Calculated properties

According to transition-state theory on optB88-vdW//r²SCAN+rVV10, the reaction Ru(tmm)(CO)3 → C7H5O3Ru* + H* (by C-H scission; Ru(tmm)(CO)3 = tricarbonyl(trimethylenemethane)ruthenium) on H-terminated Ru(0001) with one H atom in every fcc hollow (1.01 nm² cell, gas at 10 Pa) (remark: r2SCAN+rVV10 missed its lab check on sticking probabilities; another reaction may be faster; with estimated vibrations) has an Arrhenius activation energy E_a with the adsorbed state as initial state, T = 250 °C of 2.02 eV, a log10 of the rate constant from the adsorbed state in s⁻¹ at 250 °C of -7.5, a base-10 logarithm of the reverse rate coefficient in s⁻¹ at 250 °C of 10.5 and a log10 of the reaction probability per impingement at T = 250 °C of -19.8.
At the transition-state theory on rev-vdW-DF2//r²SCAN+rVV10 level, the reaction Ru(tmm)(CO)3 → Ru(tmm)(CO)2* + CO* (Ru(tmm)(CO)3 = tricarbonyl(trimethylenemethane)ruthenium) at a full inhibitor layer of dichlorodimethylsilane (bound by SiMe2Cl2 → SiC2H6Cl* + Cl*; 1.7 per nm²) on bare TiN(100) (1.78 nm² cell, gas at 10 Pa) (remark: not checked against measurements; a higher saddle may lie on the way; its electronic state is in doubt; no saddle was found; the product can fall back, so it assumes a further step that takes 1 s; the products lie above the transition state; with estimated vibrations) shows a log10 of the net rate per site in s⁻¹ at 150 °C, ignoring competing reactions of -13.9, a log10 of the net rate per site in s⁻¹ at 250 °C, ignoring competing reactions of -13.9 and a log10 of the net rate per site in s⁻¹ at 350 °C, ignoring competing reactions of -13.8.
According to r²SCAN+rVV10, the reaction MoO2Cl2 → MoO2Cl* + Cl* on (110) face of molybdenum with a half monolayer of atomic oxygen adsorbed in threefold hollow positions (2×1 periodicity) (1.12 nm² cell) (remark: not checked against measurements; other bonds change too; the path was followed in a higher electronic state) has an E(adsorbed products) − E(separated reactants) of -2.76 eV.
At the transition-state theory on r²SCAN+rVV10 level, the reaction Mo(NtBu)2(NMe2)2 → Mo(NtBu)2(NMe2)* + NMe2* (Mo(NtBu)2(NMe2)2 = bis(tert-butylimido)bis(dimethylamido)molybdenum) at a full inhibitor layer of butanethiol (bound by BuSH → C4H9S* + ½ H2; 6.1 per nm²), less one molecule per cell, on W (110), bare (1.48 nm² cell, gas at 10 Pa) (remark: not checked against measurements; a surface atom is drawn up, over an unknown barrier; from a constrained structure, not a true saddle; the final products' energy is unknown; the reference layer relaxed to a lower form; with estimated vibrations) shows a log10 of the net rate per site in s⁻¹ at 150 °C, ignoring competing reactions of -74.4, a log10 of the net rate per site in s⁻¹ at 250 °C, ignoring competing reactions of -61.5 and a log10 of the net rate per site in s⁻¹ at 350 °C, ignoring competing reactions of -52.6.
At the r²SCAN+rVV10 level, the reaction F* + MoOCl4 → Cl* + MoOFCl3 on non-crystalline SiO2 with an areal fluorine density of 4.1 atoms nm⁻² (1.45 nm² cell) (remark: one patch of a glass that a learned potential made; the slab has a lower form) shows a length of the Cl-Si bond created by the reaction, measured in the product of 2.02 Å.
According to RPBE//r²SCAN+rVV10, the reaction Ru(EtCp)(dmpd) → C14H19Ru* + H* (by C-H scission, with the H going to the surface's N; Ru(EtCp)(dmpd) = (2,4-dimethylpentadienyl)(ethylcyclopentadienyl)ruthenium) on bare TaN(100) (cubic, distorted) (1.54 nm² cell) (remark: not checked against measurements; a structure isn't fully relaxed; its electronic state is in doubt; the ideal slab's distortion is peculiar to this cell) has an adsorbed-product state energy with respect to the isolated reactants (with annealing of the surface) of 0.84 eV.
At the optB88-vdW//r²SCAN+rVV10 level, the reaction [C4H9S]* + Si(NCO)4 → NCO* + [C4H9S]Si(NCO)3 at a full inhibitor layer of butanethiol (bound by BuSH → C4H9S* + ½ H2; 6.1 per nm²) on Cu (111), bare (1.48 nm² cell) (remark: not checked against measurements; a surface atom is drawn up, over an unknown barrier; an inhibitor lifts off the surface, over an unknown barrier; from a constrained structure, not a true saddle) shows an apparent barrier (transition state vs. separated reactants) of 3.32 eV and a reaction barrier from the adsorbed state of 3.89 eV.
According to ωB97M-V//r²SCAN+rVV10, methoxo(methyl)bis(methylcyclopentadienyl)hafnium adsorbed on amorphous Al2O3 with 7.2 F per nm² (2.22 nm² cell) (remark: not checked against measurements; one patch of a glass that a learned potential made; the slab has a lower form) has an adsorption energy for molecular (undissociated) adsorption, negative if favorable of -2.38 eV.